[r2SCAN] MnNi5Sn2N2 in I4/mmm: V/N = 11.8 Å³/atom
[AM05] B2PAs in No. 115, under an applied pressure of 16 GPa: V/N = 11.5 Å³/atom